DFT results

amorphous SiO2 with 4.1 OH per nm², band of the antisymmetric deformation of CH3 bonded to N (2 modes per cell) at the reacting site after the step O-H* + (O)2Hf(NEtMe)2* → (O)3Hf(NEtMe)* + HNEtMe (earlier: Hf(NEtMe)4 binds at O-H and loses NEtMe as HNEtMe, then the grafted group loses NEtMe as HNEtMe to another O-H), 1.5 nm² cell; DFT-PBEsol (remark: not checked against measurements; one small patch, and a learned potential made the glass; the product may have lower forms; rough, from few k-points); infrared intensity (per cell, summed over both in-plane directions): 18 km/mol